formula; symmetry; functional; incompressibility [GPa]
strontium europium niobium oxide SrEuNb2O6; Imm2, No. 44; r2SCAN; 180